Calculated properties

* CrCoTe2 (P-3m1, #164): PBE (remark: doubtful: it includes the strain energy of another functional's geometry) formation energy -0.05 eV/atom
* Sr2TiCrO6 (P4/mmm, #123): PBEsol formation energy -2.89 eV/atom
* HfCrN2 (P4/mmm): PBEsol formation energy -1.26 eV/atom
* ordered Zr0.5Ti0.5Se2 (P-4m2, #115): PBE formation energy -0.91 eV/atom